1. BaSr2CaNi (space group P4/mmm): DFT-r2SCAN logarithmic volume derivative of the magnetic moment 0.85, bulk modulus B 18.8 GPa
2. LaCrTiO6 (space group P-31c, no. 163): r2SCAN+U enthalpy of formation -2.85 eV per atom
3. Pd4Cu5 (space group I4/mmm, no. 139): DFT-r2SCAN principal EFG component Vzz at the Pd site -1.36 ×10²¹ V/m², Pd-site field-gradient asymmetry parameter 0.79, magnitude of CQ(Pd) 21.7 MHz, max. NQR freq. (Pd) 5.93 MHz
4. Ta3V(PO4)6 (space group P1): r2SCAN+U mean atoms-in-molecules (AIM) charge on Ta 3.18 e, mean atoms-in-molecules (AIM) charge on V 2.13 e, mean atoms-in-molecules (AIM) charge on P 3.92 e, mean atoms-in-molecules (AIM) charge on O -1.47 e
5. Ta4AuZnC2 (space group P-6m2): DFT-r2SCAN ρλ product along the least favorable axis 17.2 ×10⁻¹⁶ Ω m²
6. YbBi2O4Br (space group P4/mmm, no. 123): DFT-r2SCAN elastic modulus c11 175 GPa, elastic modulus c12 94.1 GPa, elastic modulus c13 33.3 GPa, elastic modulus c33 85.6 GPa, elastic modulus c44 28.4 GPa, elastic modulus c66 90.1 GPa
7. Ho3In5 (space group Cmcm, no. 63): DFT-r2SCAN B0 65 GPa
8. NaTlGaBr3 (space group P21/m): r2SCAN+rVV10 Tl 6s orbital occupancy per atom 1.9, barycentre of the filled part of the Tl 6s band referenced to the valence band edge Ev -4.85 eV, Tl 6p orbital occupancy per atom 0.8, Ga 4s orbital occupancy per atom 1.5, barycentre of the filled part of the Ga 4s band referenced to the valence band edge Ev -4.78 eV, Ga 4p orbital occupancy per atom 1.5
9. Cr2W3O12 (space group R-3, no. 148): r2SCAN+U net magnetic moment μ 0.00 Bohr magnetons per atom
10. Gd2Mn3Sb4S12 (space group P-1, no. 2): r2SCAN shifted to the HSE06 gap principal refractive index at 589 nm (axis inclined 15° to c) 3.44, real part of the refractive index at 589 nm with the electric field 48° off the a axis 3.60, refractive index at 589 nm in a direction 40° from the b axis 3.79
11. Ca6Se5S (space group C2/m, no. 12): r2SCAN+rVV10 bulk modulus divided by modulus of rigidity 1.44, longitudinal speed of sound 5.39 km s⁻¹, shear-wave speed cs 3.24 km s⁻¹, average elastic wave velocity vm 3.58 km s⁻¹, θ_Debye 363 K, theoretical minimum κL 0.77 W/m·K
12. Bi3B6O14 (space group P1, no. 1): DFT-r2SCAN O 2p orbital occupancy per atom 4.9, barycentre of the filled part of the O 2p band referenced to the valence band edge Ev -3.48 eV
13. LaFeIn (space group C2/m): DFT-r2SCAN average on-site plus induced spin moment μs per Fe 1.96 μ_B
14. AlSnBrCl4 (space group C2/m, no. 12): r2SCAN+rVV10 density of states effective mass of holes 2.2 m₀, 300 K effective density of valence-band states NV 8.3e+19 cm⁻³, energy offset between the first and second valence bands 0.22 eV
15. In2O(TeO3)2 (space group C2/c, no. 15): r2SCAN shifted to the HSE06 gap index of refraction along b at a wavelength of 589 nm 2.04, principal refractive index at 589 nm (axis inclined 18° to c) 2.04, real part of the refractive index at 589 nm with the electric field 43° off the a axis 2.06
16. KYMgBr6 (space group P-31c, no. 163): r2SCAN+rVV10 mean atoms-in-molecules (AIM) charge on K 0.86 e, mean atoms-in-molecules (AIM) charge on Y 2.10 e, mean atoms-in-molecules (AIM) charge on Mg 1.72 e, mean atoms-in-molecules (AIM) charge on Br -0.78 e
17. Ta4In (space group C2/m, no. 12): DFT-r2SCAN elastic modulus c44 59.7 GPa, elastic modulus c55 47.9 GPa, elastic modulus c66 73.4 GPa, elastic modulus c15 -32.6 GPa, elastic modulus c25 34.4 GPa, elastic modulus c35 -1.9 GPa
18. PdPtIn (space group C2/m): DFT-r2SCAN atomic volume 16.6 Å³/atom
19. Ba6UO8 (space group Fm-3m, no. 225): r2SCAN+U calculated bandgap energy 0.00 eV
20. SrPt (space group P6_3/mmc, no. 194): DFT-r2SCAN reflectance at a wavelength of 450 nm 35 %, reflectance at a wavelength of 550 nm 26 %, reflectance at a wavelength of 633 nm 34 %, reflectance at a wavelength of 650 nm 38 %
21. KCaCrBr6 (space group P-31c): r2SCAN+U+rVV10 me* (DOS) 13 m₀, electron effective density of states (Nc) at 300 K 1.2e+21 cm⁻³, gap to the next-higher conduction band in the same spin channel 0.00 eV, energy separation to the opposite-spin conduction band minimum 1.54 eV, hole effective mass mp* 9.4 m₀, density of states effective mass of holes 11 m₀
22. TlClO3 (space group R3m, no. 160): r2SCAN shifted to the HSE06 gap threshold energy for direct absorption of 1 per micrometer 5.66 eV, calculated blueshift of the absorption onset from the bandgap 0.00 eV, threshold energy for direct absorption of 10 per micrometer 5.91 eV, direct-transition absorption coefficient α(589 nm) 0.00 per μm, photovoltaic efficiency limit of a 0.5 μm film from direct optical transitions 0.0 %
23. C9H8N4 (space group P2_1, no. 4): r2SCAN+rVV10 effective mass of electrons along the crystallographic b axis 5.6 m₀, electron effective mass at 15° from the normal to the ab plane 12 m₀
24. Co3CuN (space group Pm-3m, no. 221): DFT-r2SCAN atomic volume 10.3 Å³/atom
25. AgBS2O8 (space group P4/ncc, no. 130): DFT-r2SCAN band gap pressure coefficient 27.5 meV/GPa, calculated V(dE_g/dV) -1.07 eV, calculated aV (lowest direct gap) -1.20 eV, bulk modulus B 38.8 GPa
26. LaScZn10 (space group Pmmm, no. 47): DFT-r2SCAN principal EFG component Vzz at the La site 1.55 ×10²¹ V/m², La-site field-gradient asymmetry parameter 0.15, magnitude of CQ(La) 7.72 MHz, max. NQR freq. (La) 1.65 MHz, principal EFG component Vzz at the Sc site 1.48 ×10²¹ V/m², Sc-site field-gradient asymmetry parameter 0.45
27. rhombohedral La2NiMnO6 (space group R-3, no. 148): r2SCAN+U mean La Bader volume 17.2 Å3, mean Ni Bader volume 8.0 Å3, mean Mn Bader volume 6.5 Å3, mean O Bader volume 11.3 Å3
28. Co2PtTe6 (space group P-31m): r2SCAN+rVV10 mean Co Bader volume 12.2 Å3, mean Pt Bader volume 20.9 Å3, mean Te Bader volume 27.4 Å3
29. Fr2MgFe(CN)6 (space group Fm-3m, no. 225): DFT-HSE06 calculated bandgap energy 5.72 eV
30. CsAgUS3 (space group Cmcm, no. 63): r2SCAN+rVV10 principal EFG component Vzz at the Cs site 7.67 ×10²¹ V/m², Cs-site field-gradient asymmetry parameter 0.08, magnitude of CQ(Cs) 0.636 MHz, max. NQR freq. (Cs) 0.136 MHz, principal EFG component Vzz at the Ag site -3.94 ×10²¹ V/m², Ag-site field-gradient asymmetry parameter 0.60
31. NaSn4(PO4)3 (space group R3c, no. 161): DFT-r2SCAN Eg (r2SCAN, no SOC) 4.19 eV
32. As2Se (space group P-3m1): r2SCAN+rVV10 As 4s orbital occupancy per atom 1.8, occupied As 4s band center relative to the Fermi level -11.25 eV, As 4p orbital occupancy per atom 3.0, occupied As 4p band center relative to the Fermi level -4.58 eV, Se 4p orbital occupancy per atom 4.3, occupied Se 4p band center relative to the Fermi level -3.92 eV